Simulation summary

monoclinic SnGe$_{2}$Si$_{5}$C$_{4}$ (Pm) was studied in PET-MAD-S 1.6 (machine-learned potential) (remark: doubtful: the cell and its end members may not have kept one structure), where its mixing energy relative to Ge$_{3}$Si$_{5}$C$_{4}$ and Sn$_{3}$Si$_{5}$C$_{4}$ in the Pm structure equals 13.34 meV/atom.